DFT results

* SrFeIrO6 (P312): r²SCAN net moment 0.00 μB/atom
* Ge4Se3S (P-1): r2SCAN+rVV10 lattice thermal conductivity in its best direction at 300 K by the Boltzmann equation in r2SCAN 7.07 W/(m K)